DFT results

the reaction SiH2Cl2* → SiH2Cl* + Cl* on Si-terminated NbSi2(10-12) precovered with 3.9 N(CH3)2 per nm², 1.53 nm² cell | harmonic transition-state theory on RPBE//rev-vdW-DF2 (remark: the surface itself rearranges; the barrier may be far too high, as the path may not begin at the reactant's lowest pose; the layer rearranges into a higher form than its reference, and a lower one may exist; getting through the layer probably has a higher barrier; the saddle is mainly another motion than the bond's breaking; further bonds break past the saddle) | log10 of the backward rate constant in site⁻¹ s⁻¹ at 300 °C and unit coverages: 6.5